Calculated properties

Li/Si co-doped rocksalt AlN with 8.33% Li and 16.7% Si on the cation sites, zero pressure, one Al36Si8Li4N48 SQS; r2SCAN+rVV10; mean Bader charge on Al atoms: 2.54 e; mean Bader charge on Li atoms: 0.88 e; mean Bader charge on Si atoms: 3.15 e; mean Bader charge on N atoms: -2.50 e
(Mg, Si)-codoped w-Al0.67Sc0.33N with Mg on 2.08% and Si on 2.08% of cation sites, zero pressure, one Al30Sc16SiMgN48 SQS; r2SCAN+rVV10; mean Bader charge on Al atoms: 2.49 e; mean Bader charge on Sc atoms: 1.88 e; mean Bader charge on Mg atoms: 1.69 e; mean Bader charge on Si atoms: 3.12 e; mean Bader charge on N atoms: -2.29 e